| crystal | system | theory | remark | energy of the heaped or upright form less the flat-lying form [eV] |
|---|---|---|---|---|
| a 6-atom Sb cluster on monolayer h-BN | unreacted with the surface | r2SCAN+rVV10 | this method missed its lab check | -1.91 |
| cluster of 5 Ir atoms on α-cristobalite SiO₂(101) terminated by 2.4 OSi(CH3)3 and 2.4 OH groups per square nanometer | unreacted with the surface | r2SCAN+rVV10 | this method missed its lab check; may include a change of the surface itself; an atom lies within the surface; rests on an intact structure that is metastable against reacting with the surface; the flat form isn't level | -0.10 |